Simulation summary

| Crystal | Symmetry | System | Functional | Result |
|---|---|---|---|---|
| Li12Hg5CdSi6O24 | Pm | - | r²SCAN | net moment 0.00 μB/atom |
| Ni7Si | Fm-3m | - | GGA-PBEsol | mean energy of a set of vacancies 1.59 eV |
| Mo<sub>2</sub>Ni<sub>4</sub>Ta<sub>3</sub> | I4/mmm | - | r²SCAN | net moment 0.00 μB/atom |
| RbY3(CN2)5 | Pnna | - | r²SCAN | density 2.95 g/cm³; energy above competing phases 16 meV/atom; cohesive energy 6.11 eV/atom |
| La<sub>2</sub>O<sub>6</sub>W | P2<sub>1</sub>2<sub>1</sub>2<sub>1</sub> | - | r2SCAN+U | bulk modulus 113 GPa |
| AgSiSr | P-6m2 | - | GGA-PBEsol | net moment 0.00 μB/atom |
| Cs4Zn3F10 | Cmce | (001) surface | r²SCAN | surface energy 0.35 J/m2 |
| BaCuLaS<sub>3</sub> | Pnma | no spin | r²SCAN | volume 23.8 Å³/atom |